monoclinic Ag3Pd6Ge in P2_1/m was studied in DFT-r2SCAN, where its V/N equals 15.7 A^3/atom.